Calculated properties

tetragonal BaRuSb in P4/nmm / PBEsol / formation energy: -0.5 eV/atom